First-principles data

formula & symmetry & functional & calculated bandgap [eV] \\
\hline
CaNbN2 & P4/nmm & DFT-r2SCAN & 0.00 \\
CsPbBr3 & Pmmn & an optimally tuned hybrid with spin-orbit coupling & 4.79 \\
LiTaRhIn & F-43m & DFT-HSE06 & 1.60 \\
PbMgO3 & R-3 & DFT-r2SCAN & 1.53 \\
Ca2MnOsO6 & P21/c & DFT-r2SCAN & 0.47 \\
Pt3B & Imma & DFT-r2SCAN & 0.00 \\
BaWO4 & P4/nbm & PBE0 & 6.41 \\
K4NaAs2 & R-3m & DFT-HSE06 & 0.24 \\